Calculated properties

An In atom (bonded to 6 O; to 5 O without the defect; 3.94 Å from the defect) at interstitial H (charge -1; as a hydroxyl; nearest metals In at 2.6 Å, In at 2.7 Å, In at 3.2 Å, In at 3.2 Å and In at 3.4 Å) in non-crystalline In-Zn oxide of metal composition In:Zn = 1:1 was studied in DFT (r2SCAN) (remark: such values missed their lab check, which had only other elements; a learned potential made the glass; it may ionize in a larger cell; metals trap two of the electrons, and in HSE06 such forms are almost never as stable as charge +1), where its ¹¹⁵In quadrupolar coupling constant C_Q equals 118 MHz and its EFG asymmetry parameter η equals 0.25.

Within ωB97X-D3(BJ), the gas-phase protolysis Ru(Me-amd)2(CO)2 + HI → Ru(Me-amd)I(CO)2 + HMe-amd (HMe-amd: N,N'-dimethylacetamidine, Me-amd: N,N'-dimethylacetamidinate) is found to have an entropy of the singlet transition state for step 2 of 2 relative to the separated reactants at 298 K and 1 bar of -171.9 J/(mol K) and a zero-point part of the activation enthalpy with respect to the separated reactants in step 2 of the 2-step singlet mechanism of 20.6 kJ/mol.

Within rev-vdW-DF2, Ru(cymene)(tmm) adsorbed on Ru(0001) precovered with 7.5 NH per nm² (1.59 nm² cell, cymene: p-cymene, tmm: trimethylenemethane) (remark: this method missed its lab check on clean surfaces; the layer has a lower arrangement that the search missed) is found to have a surface binding energy of the adsorbate, Eb (negative if bound) of -0.97 eV.

an In dangling bond with two As and one O back bonds near the interface between Al2O3 and In-terminated InAs(001) (0.7 Å into the InAs from interface 2, the lower cation-terminated (001) face of InAs against Al2O3, total charge +1, reaction: In-H + H in a bond of the channel → bare In + H2) was studied in hybrid DFT (HSE06) (remark: one path at one site in one model; not checked against measurements), where its ΔE‡ (forward) equals 0.68 eV, its activation energy of the reverse reaction equals 1.49 eV and its ΔE_rxn equals -0.81 eV.

The band of the symmetric C-H stretch of CH3 bonded to N (4 modes per cell) at the reacting site after the step O-Mo(NMe2)3* → O-MoH(NMe2)2* + MeN=CH2 (earlier: Mo(NMe2)4 binds at O-H and loses NMe2 as HNMe2) on α-cristobalite SiO2(101) with 4.9 single silanols per nm² (1.6 nm² cell) was studied in r2SCAN+rVV10 (remark: the product may have lower forms), where its mean bond distance of the stretching bonds equals 1.097 Å and its longitudinal interatomic force constant (Cartesian IFC) of the bond equals 28.7 eV/Å².

Within r2SCAN ΔSCF, a Zn atom (neighbours O at 1.95, 2.01, 2.18 and 2.44 Å; H at 1.63 Å; nearest metal Zn at 2.65 Å; 1.63 Å from the defect) at interstitial H (charge -1; as H on metal; nearest metals Zn at 1.6 Å, Zn at 1.7 Å, In at 2.8 Å, Zn at 2.8 Å and Zn at 3.3 Å) in non-crystalline In-Zn oxide of metal composition In:Zn = 1:2 (remark: not checked against measurements; a learned potential made the glass; usually not the lowest form at this charge; without the cell's charged background, about 0.2 eV higher per unit of positive charge) is found to have a Zn 2p XPS binding energy shift vs. the mean over Zn atoms in the defect-free film of 0.46 eV.

Within rev-vdW-DF2, Si adatom on the Ni-terminated (100) facet of δ-Ni2Si, with lattice parameters b < a < c and 3.8 SiCl per nm² preadsorbed (1.05 nm² surface supercell) (remark: this method missed its lab check on clean surfaces; the surface itself rearranges) is found to have a ΔΔE_ads vs. clean surface (positive = weaker binding) of -0.06 eV.

A C atom (bonded to 3 H and Al, and to Ti of the surface) of intact adsorbed AlMe3 on bare anatase TiO2(101) (coverage 0.86 per nm²) was studied in HSE06 ΔSCF on r2SCAN+rVV10 geometries (remark: not checked against measurements), where its C 1s XPS chemical shift vs. gas-phase Al(CH3)3 (its C bonded to 3 H and Al) equals -0.78 eV.

Si3H8* → SiH3SiHSiH3* + H* on Ni/Si-terminated NiSi(111) with 1.3 iPr-amd per nm² (1.54 nm² cell, iPr-amd: N,N'-diisopropylacetamidinate) was studied in RPBE//rev-vdW-DF2 (remark: an adsorbed state may be short-lived; a lower path, on which other bonds change too, may exist), where its transition-state energy relative to the separately adsorbed products equals 1.26 eV.

Nb self-diffusion along the Σ3 (112)[1-10] symmetric tilt grain boundary in bcc Nb was studied in DFT (r2SCAN) (remark: this method missed its lab check), where its E_f(V_Nb) equals 2.53 eV and its Nb self-interstitial formation energy equals 3.01 eV.

Ru(acac)2(CO)2 adsorbed on Al-terminated RuAl(100) precovered with 14.9 Al per nm² (1.61 nm² cell, acac: acetylacetonate) was studied in r2SCAN+rVV10//rev-vdW-DF2 (remark: the same calculation in rev-vdW-DF2 missed its lab check on clean surfaces; the program warned about an electronic state; an adsorbed state may be short-lived; the layer is metastable), where its surface binding energy of the adsorbate, Eb (negative if bound) equals -1.66 eV.

Within r2SCAN ΔSCF on r2SCAN+rVV10 geometries, an O atom (in ClMoO2; bonded to Mo, and to Cu of the surface) of the adsorbed product of the step MoO2Cl2 → MoO2Cl* + Cl* on bare Cu(110) (coverage 0.93 per nm²) (remark: not checked against measurements; not fully relaxed in its magnetic state; the product may have lower forms) is found to have an O 1s BE shift (after adding the work function of the surface without adsorbates, reference: O attached to Mo in MoO2Cl2 vapor) of -3.71 eV, an O 1s BE shift, initial-state part (adsorbate-free surface WF added, reference: O bonded to Mo in gas-phase MoO2Cl2) of -0.72 eV and an O 1s BE shift due to final-state effects, referenced to O bound to Mo in MoO2Cl2 vapor (WF of the adsorbate-free surface added to the BE) of -2.99 eV.